Computed values

rhombohedral ordered In0.5Ga0.5S0.5Se0.5 (No. 160), I_S (next to 3 In), sublattice concentration 1/8 | LDA (remark: doubtful: the moment doesn't fit the electron count, so bands are partly filled on this k-mesh) | net spin moment of the cell 0.559 μB | largest spin moment on one atom 0.035 μB
(100) tetragonal ordered In0.8Ga0.2Bi surface (No. 119), d_slab = 4.8 Å | GGA-PBE | electron affinity 3.86 eV
triclinic TiSn2GeO8 (No. 2) | GW (G0W0@PBE) | calculated band gap 3.64 eV
(001) tetragonal PaC2 surface (No. 139), d_slab = 15.2 Å | LDA | density of states within about 0.2 eV of the Fermi level 0.998 states/eV per atom
ordered MoSe0.25S0.75Te, nanosheet | GGA-PBEsol (remark: doubtful: the cell and its end members may not have kept one structure) | energy of mixing from MoSeTe and MoSTe as such sheets -2.142 meV/atom
(11-20) rhombohedral ordered In0.2Ga0.6Al0.2P surface (No. 160), d_slab = 5.9 Å | PET-OMat-S (machine-learned potential) | surface energy 0.74 J/m²
monoclinic ordered In0.5Al0.5As0.25P0.25Sb0.5 (No. 6) | GGA-PBE | bulk modulus 50 GPa
MoReS2Se2 (Cm) | r²SCAN | density of states within about 0.2 eV of the Fermi level 0.411 states/eV per atom
rhombohedral PbBi2ZrO6 (No. 146), neutral Pb_Bi (site 2 of 2), supercell size: 30 atoms, reference: pure elements | WC (remark: doubtful: it includes the strain energy of another functional's geometry) | defect formation energy 0.62 eV
(11-20) rhombohedral MoCoNiSi3 surface (No. 160), d_slab = 7.5 Å | GGA-PBE (remark: doubtful: it includes the strain energy of another functional's geometry) | surface energy 1.83 J/m²
(100) orthorhombic RhTe2 surface (No. 58), d_slab = 5.4 Å | PET-OMat-S (machine-learned potential) | surface energy 0.84 J/m²
trigonal HfTa2C3 (No. 164), neutral Ta_Hf, supercell size: 24 atoms | AM05 | density of states within about 0.4 eV of the Fermi level 0.296 states/eV per atom
AgCuNiSn (Pmn21), (100) surface, 6.7 Å film | LDA | work function 4.94 eV
HfVSe4 (P2/m), sheet, 1 layer | PET-OMat-S (machine-learned potential) (remark: doubtful: it includes the strain energy of another functional's geometry) | energy of formation -0.96 eV per atom
Pt2CuZn (Fm-3m), (110) surface, 4.2 Å film | GGA-PBEsol | mean distance to the nearest neighbour 2.597 Å | distance between the film's outermost nuclei 2.487 Å | shortest distance between two atoms 2.592 Å
orthorhombic LiC (No. 71), N_C, sublattice concentration 1/16 | GGA-PBEsol (remark: doubtful: the moment doesn't fit the electron count, so bands are partly filled on this k-mesh) | net spin moment of the cell 0.776 μB | largest spin moment on one atom 0.078 μB